{"compound": "α-quartz silicon(IV) oxide", "system": "Re(Si) defect, charge -1, spin 2, about C2 symmetry", "method": "r²SCAN on HSE06 geometries", "remark": "the ground state is unsure", "sum of O atomic spin populations [electrons]": 0.83, "sum of Re atomic spin populations [electrons]": 3.11, "sum of Si atomic spin populations [electrons]": 0.06}